DFT results

CaFeTi2O6 (space group P42/nmc) by r²SCAN+U -> electron effective mass m* 1.00 m_0
K3OsH7 (space group Fmm2) by DFT (r2SCAN) -> average volume per atom 13.6 Å^3/atom
SrPdCuAl (space group R3m) by DFT (r2SCAN) -> mean Bader atomic volume of strontium 21.2 Å³, mean Bader atomic volume of palladium 30.4 Å³, mean Bader atomic volume of copper 22.3 Å³, mean Bader atomic volume of aluminum 13.6 Å³
C16H28N2O10PtS4 (space group P-1) by hybrid DFT (HSE06) -> calculated lowest direct bandgap 2.26 eV, calculated fundamental gap including spin–orbit effects 2.01 eV, calculated minimum direct band gap with spin-orbit coupling 2.10 eV
Rb2KCrBr6 (space group P2_1/c) by r²SCAN+U+rVV10 -> chromium site moment 2.90 μB
Zr8Co3Zn (space group C222) by DFT (r2SCAN) -> maximum ρλ over the transport axes 23.3 ×10⁻¹⁶ Ω m², degree of spin polarization of the current 16 %
Lu2NiGeO6 (space group R-3) by r²SCAN+U -> ΔHf -2.75 eV/atom
Sr3Pd3Sb (space group Cmcm) by DFT (r2SCAN) -> average volume per atom 26.1 Å^3/atom
Na2CaRuCl8 (space group P2/m) by r²SCAN+rVV10 -> me*[100] 4.9 m_0
Rb2PdBr4Cl2 (space group I4/mmm) by r²SCAN+rVV10 -> electron effective mass m* 0.52 m_0
YMn4B4 (space group P2/c) by DFT (r2SCAN) -> maximum ρλ over the transport axes 56.3 ×10⁻¹⁶ Ω m²
CsCeSn2Cl8 (space group P-1) by hybrid DFT (HSE06) -> calculated lowest direct bandgap 4.42 eV